DFT results

At the HSE06 level, BiNi₄O₈ (space group R3̄) shows a theoretical electronic band gap of 0.67 eV.

According to r2SCAN, Cu₂Mg₇O₉ (space group P1̄) has a ΔE to next VB (same spin) of 0.50 eV.

At the r2SCAN level, Na₃MoH₈ (space group I4̄2m) shows a formation enthalpy of -0.22 eV per atom.

At the r2SCAN level, V2CoNi5 (space group Pbam) shows a magnetization M of 0.15 μB/atom.

At the r2SCAN level, Ir6ZnGa5 (space group Cmmm) shows an imaginary part of the interband dielectric function at 0.5 eV of 12, an imaginary part of the interband dielectric function at 0.75 eV of 16, an imaginary part of the interband dielectric function at 1 eV of 23, an imaginary part of the interband dielectric function at 1.25 eV of 23, an imaginary part of the interband dielectric function at 1.5 eV of 20 and an imaginary part of the interband dielectric function at 2 eV of 17.

At the r2SCAN level, TlBa₂PuO₆ (space group C2/m) shows a cell volume per atom of 18.1 Å3/atom.

According to r²SCAN+U, Ca2WMoO6 (space group P21/c) has a theoretical electronic band gap of 1.38 eV.

At the r2SCAN level, YFeGe₂ (space group P2₁/m) shows an average Bader volume per Y atom of 16.1 Å3, an average Bader volume per Fe atom of 13.9 Å3 and an average Bader volume per Ge atom of 21.5 Å3.